DFT results

r²SCAN+rVV10 predicts that a C atom (in C12H31N4W; bonded to 3 H and N; C-N 1.47 Å; one of 2 alike) of reacted W(NtBu)2(NMe2)2 (turned into C12H31N4W (with H from the slab, on O)) on alpha-quartz SiO₂(0001) bearing 9.7 geminal silanol groups per square nanometer (at a coverage of 0.70/nm²) (remark: other products may be lower) has a bond distance R(C–H) of 1.09 angstrom and a vertical offset Δz from the highest non-H atom of the pre-adsorption surface of 2.6 angstrom. r²SCAN+rVV10 gives a C atom (in CH3AlCl; bonded to 3 H and Al) of reacted AlMe2Cl (split into CH3AlCl (on Si) and CH3 (on Si)) on clean (100) surface of silicon with p(2×2) ordering of buckled dimers (at a coverage of 0.85/nm²) (remark: other products may be lower) a bond distance R(C–H) of 1.09 angstrom, a bond distance R(C–Al) of 1.95 angstrom and a vertical offset Δz from the highest non-H atom of the pre-adsorption surface of 2.0 angstrom. r²SCAN+rVV10 predicts that a C atom (bonded to 3 H and In; one of 2 alike) of intact adsorbed InMe3 on am-Al₂O₃ with a surface F concentration of 7.2 at./nm² (at a coverage of 0.90/nm²) (remark: one small patch, and a learned potential made the glass; the surface is metastable, as it has a lower form; at best metastable, as a reacted form is lower; a bond of the surface opens) has a bond distance R(C–H) of 1.09 angstrom, a bond distance R(C–In) of 2.13 angstrom and a vertical offset Δz from the highest non-H atom of the pre-adsorption surface of 2.5 angstrom. r²SCAN+rVV10 gives a C atom (bonded to 3 H and C) of intact adsorbed Si(nPr)(OMe)3 on hydroxyl-covered monoclinic HfO₂(1̄11) with OH densities of 2.3 nm⁻² (terminal) and 2.3 nm⁻² (bridging) (at a coverage of 0.76/nm²) a bond distance R(C–H) of 1.09 angstrom, a length of the C–C bond of 1.52 angstrom and a vertical offset Δz from the highest non-H atom of the pre-adsorption surface of 2.7 angstrom.